{"compound": "hydroxylated α-cristobalite SiO2(101) (4.9 OH/nm², single silanols)", "system": "etch step (*O)2SiF2 + H2O(g) + H2O(g) → (*O)SiF2(OH) + *OH + H2O(g) (H2O breaking the Si-O back bond, with a second H2O as the proton's relay; once the site has reacted with 1 HF), 1.63 nm² cell", "method": "r²SCAN+rVV10", "remark": "the saddle covers only a later part of the step; the saddle covers only part of the step; so low a frequency is only rough", "lower limit on the imaginary-mode frequency νi at the saddle point [cm^-1]": 120}